First-principles data

* sellaite (MgF₂), uniaxial [110] strain of +1.6%, laterally clamped: PBE mean distance to the nearest neighbour 2.019 Å, shortest distance from Mg to its first shell of neighbours 2.012 Å, longest distance from Mg to its first shell of neighbours 2.044 Å
* Nb₄S₃Se₅ in P3m1, #156, biaxially strained by -3% in the (0001) plane: PBE+D3(BJ) calculated band gap 0.00 eV
* manganese gallium phosphide Mn₄GaP₈ in I4₁/a, #88: PBE lattice constant a 12.48 Å, lattice constant c 4.945 Å
* berlinite AlPO₄, +6.75% shear, axes [0001] and [112̄0]: CHGNet 0.3.0 (machine-learned potential) energy relative to the unstrained cell 5.853 meV/atom, shear stress 1.823 GPa
* Ir2Au2Ga3Sn3 in Pm: LDA mean distance from the Sn site to its first shell of neighbours 3.111 Å
* TaNbAsP in Imm2, #44: PBE lattice constant a 3.390 Å, lattice constant b 3.416 Å, lattice constant c 11.61 Å, density 9.376 g/cm³, mean distance to the nearest neighbour 2.564 Å
* Al₃PAs₂ in P3m1, #156: PBEsol bulk modulus 77 GPa
* 6H-CdI₂ in P3̄m1, #164, biaxially strained by +1.5% in the (0001) plane: PBE+D3(BJ) calculated band gap 2.17 eV [experimental value: unstrained CdI2 (phase not stated): band gap = 3.5 eV]
* cadmium mercury zinc sulfide CdHgZnS₃ in P3m1, #156, +6.75% shear, axes [11̄00] and [112̄0]: HSE06@PBE calculated band gap 1.38 eV
* V3Pd2O9 in Cc: r2SCAN magnetic moment 0.07 μB/atom
* GeSiC₂ in P6̄m2, #187, biaxially strained by +0.75% in the (0001) plane: LDA volume 14.6 Å³/atom
* sodium cobalt manganese oxide NaCoMn₂O₆ in C2/m, #12: PBE+U formation energy -1.81 eV/atom
* Sn2GeO3 in P-6m2: PBEsol density of states within about 0.2 eV of the Fermi level 0.128 states/eV per atom
* L11 CuPt in R3̄m, #166: r2SCAN formation energy -0.19 eV/atom
* ZrSnSSe₃ in P3m1, #156, biaxially strained by +1.2% in the (0001) plane: r2SCAN+D3(BJ) lattice constant a 3.821 Å, lattice constant c 12.17 Å, density 5.169 g/cm³, mean distance to the nearest neighbour 2.668 Å, shortest distance from Se to its first shell of neighbours 2.710 Å, longest distance from Se to its first shell of neighbours 2.713 Å
* intermetallic Mn₂FePtPd₄ in Pmm2, #25, with the lattice vectors of Mn₂FePtNi₄: PBEsol magnetic moment 1.07 μB/atom